Formula & Space group & Theory & Free-carrier plasma energy without interband screening [eV] & Smallest principal value of unscreened ħω_p [eV] & Position of the lowest plasmon resonance [eV] & Solar-weighted absorptance of an optically thick sample [%] & Visible light transmittance of a 10 nm film [%] & Bandwidth of hyperbolic dispersion [eV] \\
\hline
Y8C3Se3S & No. 166 & DFT (r2SCAN) & 2.56 & 2.11 & 16.49 & 66 & 48 & 0.00 \\